fluorinated bixbyite In2O3(111), with 3.4 F per nm², ligand transfer F* + Si(CH3)4 → CH3* + SiF(CH3)3, which hands CH3 to a top In atom (originally bonded to 3 O and 3 F), 1.78 nm² cell by r²SCAN+rVV10 -> r(C-In) at the TS, bond formed 2.19 angstrom, r(Si-F) at the TS, bond formed 2.10 angstrom, Si-C separation at the saddle point (bond broken in the reaction) 2.39 angstrom, length of the shortest of 3 scissile F-In bonds in the transition-state geometry 2.22 angstrom, length of the longest of 3 scissile F-In bonds in the transition-state geometry 3.18 angstrom, lower bound on the barrier's imaginary frequency along the reaction coordinate at the transition state 158 cm⁻¹
zinc-blende ZnSe (space group F-43m), Be on Zn's site, neutral, 1e20 defects/cm³ by HSE06 (partly with r²SCAN force constants) + T-matrix and Boltzmann transport (remark: the same calculation in r2SCAN missed its lab check; a lower structure may have been missed; this charge state may not be the stable one) -> lattice thermal conductivity at 300 K with defect scattering from the mass difference only 15.6 W/(m K), lattice thermal conductivity at 300 K with defect scattering from force-constant changes only 16.0 W/(m K)
bilayer of GaSe-type In2SSe (S-In-In-Se from the bottom) on InSe in AbbA CaaC stacking, bottom-up stacking notation, uppercase anions, strained into a commensurate 1×1 cell by rev-vdW-DF2 with spin-orbit coupling (remark: not checked against measurements) -> computed band-gap energy 0.98 eV
monoclinic HfO₂, substitutional Na on the Hf site, total spin moment of 1 μB in the 0 charge state and 0 μB in the -1 charge state, with a metastable structure in the 0 charge state by HSE -> configuration-coordinate difference ΔQ between the q = 0 and q = -1 equilibrium geometries 3.29 amu^½ Å, largest single-atom relaxation between charge states 0 and -1 0.17 angstrom
corundum (Al₂O₃), La–C complex (La_Al–C_O), defect charge 0, C1 point symmetry by r²SCAN -> C–O bond length at the defect 1.718 angstrom, total spin moment m_spin 0 μ_B
amorphous In-Ga-Zn-O (In:Ga:Zn = 3:1:2), In atom (neighbours O at 2.15, 2.17, 2.17, 2.21, 2.24 and 2.31 Å; nearest metal Zn at 3.14 Å; 4.86 Å from the defect) at an O vacancy (charge +1; the missing O was bonded to 2 In and 1 Ga; nearest metals Ga at 1.7 Å, In at 2.2 Å, In at 2.4 Å, Ga at 3.2 Å and Zn at 3.4 Å) by LAK on r²SCAN geometries (remark: a learned potential made the glass; it may ionize in a larger cell; this form is never the stable one in HSE06) -> Ns↑ − Ns↓ in the atom's PAW sphere 0.002 electrons, np↑ − np↓ within the atomic PAW sphere 0.001 electrons, d-orbital spin population in the atom's PAW sphere 0.001 electrons
Si(100)-(2×1), with one F on each dimer atom, etch step (*Si)2(*SiF)Si• + CF4(g) → (*Si)2(*SiF)SiF + CF3(g) (the dangling bond taking F from CF4), 1.18 nm² cell by RPBE//r²SCAN+rVV10 (remark: r2SCAN+rVV10 missed its lab check on barriers; its electronic state is in doubt; semilocal DFT tends to lower or remove radicals' barriers) -> activation energy from the adsorbed state 0.99 eV, relative energy of the transition state, with the separated reactants as zero 1.19 eV, reverse barrier from the adsorbed products 1.14 eV, overall activation barrier including product desorption (maximum energy increase from any state to a subsequent one) 1.19 eV
3-layer stack of WSi2N4 in AbBcBbA CaAbAaC AcCbCcA stacking, stacking order: bottom → top, anions: uppercase by rev-vdW-DF2 with spin-orbit coupling (remark: not checked against measurements) -> CBM weight on layer 2 from the bottom 0.00 %, CBM weight on layer 3 from the bottom 0.00 %
gas-phase ion-pair formation e⁻ + SnMe(OH)2 → SnMe(OH)⁺ + OH⁻ + e⁻ by ωB97M-V//ωB97X-D3(BJ) (remark: not checked against measurements) -> minimum energy thermochemically required for the reaction at 0 K 8.93 eV
Hf₀.₅Zr₀.₅O₂:La,Y (antipolar Pbca, La = 6.25% of cations, Y = 6.25% of cations, compensating V_O = 3.12% of O sites), relaxed lattice parameters and positions (zero stress), one Hf₁₄Zr₁₄La₂Y₂O₆₂ SQS, no configurational averaging by r²SCAN+rVV10 (remark: not checked against measurements) -> pseudocubic lattice parameter, shortest axis 5.067 angstrom, intermediate axis length of the pseudocubic unit cell 5.146 angstrom, longest pseudocubic lattice constant 5.272 angstrom
Mg-doped m-ZrO₂ (P21/c), 6.25 cat% Mg, with 3.12% compensating O vacancies, in-plane lattice fixed to the polar phase's (001) plane at 0% biaxial strain, most stable orientation of this phase, one Zr₃₀Mg₂O₆₂ special quasirandom structure by GGA-PBEsol (remark: not checked against measurements) -> εr^S (static, mean) 19.6, clamped static out-of-plane κ for the long axis along the film normal and the 2-fold axis in the film plane 16.8, average high-frequency dielectric constant ε∞ 5.14, minimum principal value of the static relative permittivity tensor at fixed strain 16.7, intermediate principal static dielectric constant (strain-clamped) 20.9, largest principal static dielectric constant at fixed strain 21.1
free sheet of graphene, etch step ClF3(g) → ClF2 (near the surface, with no covalent bond to it) + F (on 1 C), where the ClF2 is held as an anion (ClF3 breaking its Cl-F bond), A = 1.30 nm² per surface cell by r²SCAN+rVV10 (remark: not checked against measurements) -> ΔE from the separated reactants to the product -0.61 eV